{"compound": "am-InGaZnO4", "system": "O atom (bonded to 1 In and 2 Ga at 1.84 to 2.17 Å), defect-free quenched configuration #8", "method": "HSE06 on r²SCAN geometries", "remark": "such values missed their lab check; a learned potential made the glass", "nuclear quadrupole coupling constant C_Q of ¹⁷O [MHz]": 5.19}